Q: What does rev-vdW-DF2//r2SCAN+rVV10 give for the reaction O-H* + SiMe3(NMe2) → O-SiMe3* + HNMe2 (SiMe3(NMe2) = (dimethylamino)trimethylsilane) on Mo native oxide, modeled as a-MoO<sub>3</sub> with 4.1 OH/nm² (1.46 nm² supercell) (remark: r2SCAN+rVV10 missed its lab check on barriers; from a constrained structure, not a true saddle; one patch of a glass that a learned potential made)?
A: The apparent activation energy relative to the separated reactants is -0.49 eV.

Task: estimate the r2SCAN+rVV10 result for the reaction O-[C8H11O2Si]* + MoO2Cl2 → O-MoOCl2(O[C8H11O2Si])* at a full inhibitor layer of trimethoxy(phenyl)silane (bound by SiPh(OMe)3 + H* → SiC8H11O2* + CH4O; 2.1 per nm²) on amorphous SiO<sub>2</sub> with 4.1 OH per 100 Å² of surface (1.45 nm² supercell) (remark: not checked against measurements; one patch of a glass that a learned potential made; the slab has a lower form).
Answer: apparent activation energy relative to the separated reactants 0.64 eV, activation barrier relative to the adsorbed state 1.37 eV and energy change of reaction from isolated reactants to adsorbed products -0.70 eV

Task: estimate the r2SCAN+rVV10 result for the reaction P-O + H2 → P-H + H-O of one molecule with one P-O bond in amorphous Si<sub>28</sub>B<sub>6</sub>P<sub>4</sub>O<sub>75</sub> (BPSG, 3 B : 2 P : 14 Si) (single site picked for low TS energy, d(P–O) = 1.56 Å, attacked P coordination 4 O, leaving O coordination 1 P + 1 Si, ∠P–O–Si = 152°) (remark: barely checked against measurements; the glass is a bond-switching model; other bonds change too; probably about 0.2 eV too low, to judge by coupled cluster on molecules; the highest of 3 saddles; the H passes by way of another atom; a higher saddle may lie on the way).
Answer: E<sub>TS</sub> (vs. free gas + empty glass) 1.64 eV and reaction barrier measured from the molecule's most stable state beside the bond 1.35 eV

Task: estimate the PBE0-D3(BJ) on r2SCAN+rVV10 geometries result for the reaction Si-CH3 + HF → Si-F + CH4 of one molecule with one Si-CH3 bond in organosilicate glass (SiCOH) with CH3/Si = 2/3 (Si<sub>27</sub>C<sub>18</sub>O<sub>45</sub>H<sub>54</sub> model) (scission of one 1.83 Å bond chosen for its low-lying transition state, with 3 O and 1 C around the attacked silicon and 3 H and 1 Si around the leaving carbon, whose other bonds lie 110°, 111° and 113° from it) (remark: barely checked against measurements; the glass is a bond-switching model; probably about 0.2 eV too low, to judge by coupled cluster on molecules).
Answer: E<sub>TS</sub> (vs. free gas + empty glass) 1.45 eV and reaction barrier measured from the molecule's most stable state beside the bond 1.81 eV

Q: What does rev-vdW-DF2//r2SCAN+rVV10 give for the reaction Mo(C6H6)2 → C12H11Mo* + H* (by C-H scission) at a full inhibitor layer of butanethiol (bound by BuSH → C4H9S* + ½ H2; 5.9 per nm²) on bare Mo(110) (1.54 nm² cell) (remark: not checked against measurements; a structure isn't fully relaxed; from a constrained structure, not a true saddle; the inhibitors move aside, over an unknown barrier)?
A: The apparent activation energy relative to the separated reactants is 6.71 eV and the TS energy on the inhibited surface relative to that on the uninhibited surface, each at its best site is 9.64 eV.

Task: estimate the optB88-vdW//r2SCAN+rVV10 result for the reaction MoCl5 → MoCl4* + Cl* at a full inhibitor layer of ethanol (bound by EtOH → C2H5O* + ½ H2; 4.2 per nm²) on Pt(111) (clean surface) (1.67 nm² supercell) (remark: not checked against measurements; from a constrained structure, not a true saddle; the reference layer relaxed to a lower form).
Answer: apparent activation energy relative to the separated reactants -0.68 eV, activation barrier relative to the adsorbed state 0.25 eV and TS energy on the inhibited surface relative to that on the uninhibited surface, each at its best site 1.67 eV

Task: estimate the rev-vdW-DF2//r2SCAN+rVV10 result for the reaction [C5H4N]* + Mo(PhEt)2 → [C5H4N]Mo(PhEt)* + PhEt (Mo(PhEt)2 = bis(ethylbenzene)molybdenum) at a full inhibitor layer of pyridine (bound by pyridine → C5H4N* + ½ H2; 4.7 per nm²), less one molecule per cell, on bare W(110) (1.48 nm² cell) (remark: not checked against measurements; a structure isn't fully relaxed; from a constrained structure, not a true saddle; the top may be a constrained point on the way into the layer).
Answer: apparent activation energy relative to the separated reactants 1.83 eV

Q: What does rev-vdW-DF2//r2SCAN+rVV10 give for the reaction [C5H14NSi]* + SiH2(NEt2)2 → NEt2* + [C5H14NSi]SiH2(NEt2)* (SiH2(NEt2)2 = bis(diethylamino)silane) at a full inhibitor layer of (dimethylamino)trimethylsilane (bound by SiMe3(NMe2) → SiC5H14N* + ½ H2; 1.9 per nm²) on Ru(0001) (clean surface) (1.57 nm² supercell) (remark: not checked against measurements; from a constrained structure, not a true saddle)?
A: The apparent activation energy relative to the separated reactants is 2.96 eV and the activation barrier relative to the adsorbed state is 3.43 eV.

Q: What does HSE06-D3(BJ)//r2SCAN+rVV10 give for the reaction Mo(CO)6 → MoC6O6(NH2)* (in which the surface's Si-N bond parts, with what it took from the surface in brackets) at a full inhibitor layer of acetylacetone (enol) (bound by Hacac + NH2* → C5H7O2* + NH3; 3.4 per nm²), less one molecule per cell, on amorphous Si3N4 with 4.3 NH2 and 4.3 NH per nm² (1.16 nm² cell) (remark: not checked against measurements; an unconfirmed saddle; its edge-sharing tetrahedra may be unusually reactive; one patch of a glass that a learned potential made; the slab has a lower form)?
A: The apparent activation energy relative to the separated reactants is 1.12 eV, the activation barrier relative to the adsorbed state is 1.74 eV and the TS energy on the inhibited surface relative to that on the uninhibited surface, each at its best site is 0.24 eV.

Task: estimate the r2SCAN+rVV10 result for the reaction O-H* + MoO2Cl2 → O-MoO2Cl* + HCl at a full inhibitor layer of bis(dimethylamino)dimethylsilane (bound by SiMe2(NMe2)2 + H* → SiC4H12N* + C2H7N; 3.1 per nm²), less one molecule per cell, on amorphous Ta2O5 with 4.7 OH per nm² (1.27 nm² cell) (remark: not checked against measurements; one patch of a glass that a learned potential made; the slab has a lower form).
Answer: apparent activation energy relative to the separated reactants -0.14 eV, activation barrier relative to the adsorbed state 0.32 eV, TS energy on the inhibited surface relative to that on the uninhibited surface, each at its best site 1.11 eV, energy change of reaction from isolated reactants to adsorbed products -0.59 eV and ΔE, separated reactants → separated products -0.29 eV

Q: What does RPBE//r2SCAN+rVV10 give for the reaction O-H* + MoF6 → O-MoF5* + HF on TiN(111) ending in a complete oxygen layer at the would-be nitrogen sites, with every third O atom bonded to H (0.93 nm² supercell) (remark: r2SCAN+rVV10 missed its lab check on barriers)?
A: The apparent activation energy relative to the separated reactants is 0.68 eV.

Q: What does rev-vdW-DF2 on r2SCAN+rVV10 geometries give for the reaction Si-H + H2O → Si-OH + H2 of one molecule with one Si-H bond in hydrogenated amorphous silicon carbonitride (a-SiCN:H, 21 at.% H, Si<sub>46</sub>N<sub>32</sub>C<sub>26</sub>H<sub>28</sub> cell) (one representative site: d(Si–H) = 1.49 Å, attacked Si neighbors 1 H + 1 N + 2 C, leaving H neighbors 1 Si) (remark: barely checked against measurements; the glass is a bond-switching model; this glass's gap and easiest reactions may be those of defects; probably about 0.2 eV too low, to judge by coupled cluster on molecules)?
A: The E<sub>TS</sub> (vs. free gas + empty glass) is 1.40 eV.

Task: estimate the rev-vdW-DF2//r2SCAN+rVV10 result for the reaction O-H* + MoCl5 → O-MoCl4* + HCl on Cu native-oxide surrogate, Cu<sub>2</sub>O(100) with 5.6 bridging OH per square nanometer (1.43 nm² supercell) (remark: r2SCAN+rVV10 missed its lab check on barriers; a lower path may exist).
Answer: apparent activation energy relative to the separated reactants -1.49 eV

Q: What does r2SCAN+rVV10 give for the reaction Hf-O + H2O → Hf-OH + H-O of one molecule with one Hf-O bond in amorphous-phase Hf<sub>2</sub>Si<sub>2</sub>O<sub>5</sub>N<sub>2</sub> (for one typical Hf–O bond of length 2.36 Å, Hf bound to 6 O and 1 N, departing O bound to 3 Hf, Hf–O–Hf angles of 91° and 124° to this bond) (remark: barely checked against measurements; a learned potential made the glass; other bonds change too; probably about 0.2 eV too low, to judge by coupled cluster on molecules; the search is unsure in glasses with a metal)?
A: The E<sub>TS</sub> (vs. free gas + empty glass) is 0.90 eV and the reaction barrier measured from the molecule's most stable state beside the bond is 1.25 eV.

Task: estimate the r2SCAN+rVV10 result for the reaction SiMe2(nBu)(NMe2) → SiMe2(nBu)* + NMe2* (SiMe2(nBu)(NMe2) = butyl(dimethylamino)dimethylsilane) on amorphous HfO2 with 6.7 OH per nm² (1.19 nm² cell) (remark: this method missed its lab check on barriers; a lower path may exist; one patch of a glass that a learned potential made).
Answer: apparent activation energy relative to the separated reactants 0.29 eV

Q: What does r2SCAN+rVV10 give for the reaction Ga-O + H2O → Ga-OH + H-O of one molecule with one Ga-O bond in amorphous Ga2O3 (at one 1.84 Å bond picked as typical, with the attacked Ga bonded to 4 O, and the leaving O to 3 Ga at angles of 114° and 114° to the bond) (remark: barely checked against measurements; a learned potential made the glass; other bonds change too; probably about 0.2 eV too low, to judge by coupled cluster on molecules; the search is unsure in glasses with a metal; the attacked bond doesn't fully break)?
A: The E<sub>TS</sub> (vs. free gas + empty glass) is 1.81 eV and the reaction barrier measured from the molecule's most stable state beside the bond is 1.46 eV.

Q: What does rev-vdW-DF2 on r2SCAN+rVV10 geometries give for the reaction Si-F + HCl → Si-Cl + HF of one molecule with one Si-F bond in 7 at.% F-doped silica glass (SiOF) modeled as Si<sub>36</sub>F<sub>8</sub>O<sub>68</sub> (attack at Si with bonds of 1.58 Å to F and 1.60, 1.61 and 1.61 Å to O, leaving F attached to 1 Si, at one 1.58 Å bond selected for a low-energy TS) (remark: barely checked against measurements; the glass is a bond-switching model; probably about 0.2 eV too low, to judge by coupled cluster on molecules)?
A: The E<sub>TS</sub> (vs. free gas + empty glass) is 1.34 eV and the reaction barrier measured from the molecule's most stable state beside the bond is 1.54 eV.

Q: What does r2SCAN+rVV10 give for the reaction [C4H7O2]* + Mo(CO)6 → [C4H7O2]Mo(CO)5* + CO at a full inhibitor layer of butanoic acid (bound by nPrCOOH + OH* → C4H7O2* + H2O; 4.5 per nm²), less one molecule per cell, on amorphous Al2O3 with 7.2 OH per nm² (1.11 nm² cell) (remark: not checked against measurements; an unconfirmed saddle; one patch of a glass that a learned potential made; the reference layer relaxed to a lower form; the slab has a lower form)?
A: The apparent activation energy relative to the separated reactants is 0.75 eV and the activation barrier relative to the adsorbed state is 1.64 eV.

Q: What does r2SCAN on r2SCAN+rVV10 geometries give for the reaction Si-H + H2O → Si-OH + H2 of one molecule with one Si-H bond in a-Si:H with 10 at.% H (H<sub>12</sub>Si<sub>108</sub> model) (at one 1.5 Å bond picked for a low transition state, with the attacked Si bonded to H at 1.50, Si at 2.32, Si at 2.37 and Si at 2.38 Å, and the leaving H to 1 Si) (remark: barely checked against measurements; a learned potential made the glass; other bonds change too; some cells of the glass have a lower form; probably about 0.2 eV too low, to judge by coupled cluster on molecules)?
A: The E<sub>TS</sub> (vs. free gas + empty glass) is 1.62 eV.

Q: What does r2SCAN+rVV10 give for the reaction NH3(g) → NH2* + H* (dissociative adsorption; NH2 goes to the Ga atom and H to the N atom) at two bonded surface atoms (bare Ga and bare N) on clean (10-10)-oriented GaN with a lone aluminum atom in the closest of the like top-layer sites not bonded to the reaction site (1.32 nm² surface cell) (remark: this method missed its lab check on barriers; a higher saddle may lie on the way)?
A: The TS energy vs. separated reactants is -0.80 eV and the activation energy for the back reaction is 1.34 eV.

Q: What does r2SCAN+rVV10 give for the reaction Hf(NMe2)4 → C8H23HfN4* + H* (by C-H scission; Hf(NMe2)4 = tetrakis(dimethylamido)hafnium) at a full inhibitor layer of aniline (bound by aniline → C6H6N* + ½ H2; 2.0 per nm²), less one molecule per cell, on Co(0001) (clean surface) (1.47 nm² supercell) (remark: not checked against measurements)?
A: The apparent activation energy relative to the separated reactants is -0.59 eV and the activation barrier relative to the adsorbed state is 0.67 eV.

Task: estimate the r2SCAN on r2SCAN+rVV10 geometries result for the reaction Si-O + H2 → Si-H + H-O of one molecule with one Si-O bond in amorphous silicon oxycarbide with 9% C and no H (modelled as Si42C10O64) (at one 1.61 Å bond picked as typical, with the attacked Si bonded to 4 O, and the leaving O to 2 Si at an angle of 129° to the bond) (remark: barely checked against measurements; the glass is a bond-switching model; probably about 0.2 eV too low, to judge by coupled cluster on molecules; the attacked bond doesn't fully break).
Answer: E<sub>TS</sub> (vs. free gas + empty glass) 2.70 eV and reaction barrier measured from the molecule's most stable state beside the bond 2.30 eV

Task: estimate the r2SCAN on r2SCAN+rVV10 geometries result for the reaction Si-O + H2O → Si-OH + H-O of one molecule with one Si-O bond in organosilica glass (SiCOH) with Si:CH3 = 3:1 (model composition Si<sub>30</sub>C<sub>10</sub>O<sub>55</sub>H<sub>30</sub>) (one bond chosen for a low TS, 1.64 Å long, coordination 3 O + 1 C at the attacked Si and 2 Si at the leaving O, angle at that O 124°) (remark: barely checked against measurements; the glass is a bond-switching model; probably about 0.2 eV too low, to judge by coupled cluster on molecules).
Answer: E<sub>TS</sub> (vs. free gas + empty glass) 0.75 eV and reaction barrier measured from the molecule's most stable state beside the bond 1.10 eV

Task: estimate the r2SCAN+rVV10 result for the reaction Hf(NEtMe)4 → C12H31HfN4* + H* (by C-H scission; Hf(NEtMe)4 = tetrakis(ethylmethylamido)hafnium) at a full inhibitor layer of butylphosphonic acid (bound by BuPO3H2 → PC4H10O3* + ½ H2; 5.4 per nm²) on Cu(111) (clean surface) (1.48 nm² supercell) (remark: not checked against measurements; a surface atom is drawn up, over an unknown barrier; from a constrained structure, not a true saddle).
Answer: apparent activation energy relative to the separated reactants 3.59 eV, activation barrier relative to the adsorbed state 4.19 eV and TS energy on the inhibited surface relative to that on the uninhibited surface, each at its best site 4.92 eV